Calculated properties

We ran DFT (r2SCAN) on substitutional H on an O site (H_O) in amorphous InGaZnO4 quenched at 3 K/ps (charge: +1, H–Ga bond: 1.68 Å, H–Zn bond: 1.76 Å, nearest O to H: 2.63 Å) (remark: a learned potential made the glass; this method's wavenumbers just missed their lab check) and found that its highest harmonic vibrational frequency of H is 1480 cm-1 and its Bader charge of H is -0.48 e. When the pre-reaction complex of the gas-phase ligand exchange MoBr4 + Al(CH3)2Cl → MoBr3Cl + Al(CH3)2Br (triplet state) is calculated with PBE0-D3(BJ)//ωB97X-D3(BJ) (remark: not checked against measurements), the relative enthalpy ΔH at 298 K (isolated reactants taken as zero) is -37.4 kJ/mol. When hydrogen interstitial defect in amorphous In-Ga-Zn oxide of metal composition In:Ga:Zn = 2:2:1 (O–(2 Ga, 1 Zn) sites, mean value) is calculated with DFT (r2SCAN) (remark: a learned potential made the glass; not checked against measurements), the ΔE relative to the O-site average, q = +1 is 0.01 eV. When interstitial oxygen next to a tin-for-silicon substitution in low quartz (silicon dioxide) (charge +1, spin 1/2, about C1 symmetry, nucleus: Sn with 5 O at 1.88 to 2.24 Å, part of the defect, 2.2 Å from the atom with the most spin) is calculated with r²SCAN on HSE06 geometries, the spin density integrated over the atom's Voronoi cell is -0.003 electrons. We ran ωB97M-V//PBE0-D3(BJ) on the gas-phase reaction Sn(iPr)(NMe2)3 + H2O → Sn(NMe2)3(OH) + C3H8 (remark: not checked against measurements) and found that its heat of reaction at 298 K (ΔH, negative if exothermic) is -44.8 kJ/mol, its Gibbs free energy of reaction at 298 K and 1 bar is -55 kJ/mol, its Gibbs free energy of reaction at 500 K and 1 bar is -63 kJ/mol and its Gibbs free energy of reaction at 700 K and 1 bar is -72 kJ/mol. We ran ωB97X-D3(BJ) on the transition state of the gas-phase ligand exchange WOF4 + AlH3 → WH(O)F3 + AlH2F (singlet path, step 2 of 2) and found that its aluminum–fluorine distance for the bond that the reaction forms is 1.69 angstrom and its Mayer bond order (MBO) of the Al–F bond created during the reaction is 0.88. When H_i in an W(110)/a-Al2O3/W(110) stack (distance 8.7 Å to the electrode's outermost atomic plane, interface 1, in the a-Al2O3 layer, 8.8×10¹³ cm⁻²) is calculated with hybrid DFT (HSE06) (remark: one site in one model; another charge is nearly as low), the defect charge state q at the Fermi level of the electrode is 1 e and the shortest bond length of the H atom, to O is 0.990 angstrom. We ran PBEsol on HSE06 geometries on a vacancy of Ga in zinc-blende GaAs (space group F-43m) (charge -1, spin 1, about C3v symmetry, nucleus: As with 3 Ga at 2.43 Å, 3.63 Å from the atom with the most spin) (remark: probably depends on the cell's size; rough, as it's sensitive to the k-mesh) and found that its ⁷⁵As nuclear quadrupole coupling constant is -37.9 MHz. When Ti on Si's site next to interstitial H in β-Si3N4 (space group P63/m) (charge -1, Cs symmetry, local vibrational mode: the highest of 8, mainly a stretch of Ti-H) is calculated with RPBE at r²SCAN's lattice, the wave number within the harmonic approximation is 1698 cm-1. When TlMo6S8 (space group R-3) (r2SCAN structure) is calculated with r²SCAN with spin–orbit coupling, the areal ballistic conductance for transport normal to the (0001) plane is 0.171 ×10¹⁵ S/m², the areal ballistic conductance for transport normal to the (10-10) plane is 0.179 ×10¹⁵ S/m², the areal ballistic conductance for transport normal to the (11-20) plane is 0.176 ×10¹⁵ S/m² and the areal ballistic conductance for transport normal to the (10-11) plane is 0.181 ×10¹⁵ S/m². When an In atom (neighbours O at 2.06, 2.13, 2.18, 2.32 and 2.43 Å; nearest metal In at 3.18 Å; 6.34 Å from the defect) at an O vacancy (charge +1; the missing O was bonded to 1 In and 3 Zn; nearest metals Zn at 1.7 Å, In at 1.8 Å, Zn at 2.2 Å, Zn at 2.7 Å and In at 3.2 Å) in amorphous In-Zn mixed oxide with a molar In-to-Zn ratio of 1:2 is calculated with LAK on r²SCAN geometries (remark: not checked against measurements; a learned potential made the glass; it may ionize in a larger cell; the isotropic part lacks core polarization; this form is never the stable one in HSE06), the isotropic hyperfine parameter a for In-115 is 52.4 MHz, the principal ¹¹⁵In hyperfine coupling constant of least magnitude is 52.1 MHz, the A_mid(¹¹⁵In) (hyperfine principal value of intermediate magnitude) is 52.3 MHz and the ¹¹⁵In hyperfine interaction along the principal axis of strongest coupling is 52.8 MHz. We ran rev-vdW-DF2 on Co(CH3CH(CH3)NC(CH2)NCH(CH3)CH3)(iPr-amd) adsorbed on Si-terminated CoSi2(111) (iPr-amd: N,N'-diisopropylacetamidinate) (remark: this method missed its lab check) and found that its formation energy relative to Co(s), CH4(g), NH3(g) and H2(g) is 12.22 eV. When the reaction Zn(iPr-amd)* → Zn* + iPr-amd* on Cu(111) (iPr-amd: N,N'-diisopropylacetamidinate) is calculated with harmonic transition-state theory on optB88-vdW//rev-vdW-DF2 (remark: the same calculation in rev-vdW-DF2 missed its lab check on barriers; the saddle has no imaginary mode on a rigid slab), the log10 of the forward rate constant in s⁻¹ at 200 °C is 5.6, the log10 of the forward rate constant in s⁻¹ at 300 °C is 6.5, the log10 of the forward rate constant in s⁻¹ at 400 °C is 7.1 and the common logarithm of the rate constant of the back reaction in s⁻¹ per site, at 300 °C and unit coverages is 11.3. When O vacancy near the amorphous SiO2/amorphous InGaZnO4 interface (model 2) (d = 2.9 Å from interface 1 into a-SiO2, local coordination 2 × Si) is calculated with HISS (remark: one site in one model; a metastable level in HSE06; the defect moves or rebonds away from this site; includes a wider rearrangement of the stack; the carrier is trapped on other atoms nearby; not converged with the cell's size; the same calculation in HSE06 missed its lab check), the (+1/0) charge transition level above the a-InGaZnO4 VBM is 2.44 eV. We ran r²SCAN+rVV10//rev-vdW-DF2 on the reaction CH* → C* + H* on Si-terminated C54-TiSi2(111) (remark: not checked against measurements; the surface itself rearranges) and found that its reaction energy at infinite separation of the adsorbed species is 0.21 eV. We ran r²SCAN+rVV10 on r²SCAN geometries on (111) cleavage through a layer of substitutional Zn on Al sites in Al (aluminum) (space group Fm-3m) (Zn coverage 3.63 atoms nm⁻² or 1 per 4 primitive 1×1 cells, no net cell charge, cleavage through a 2.30 Å interlayer gap) (remark: not checked against measurements) and found that its Griffith work of fracture after relaxation (both fracture surfaces together) is 2.16 J m⁻².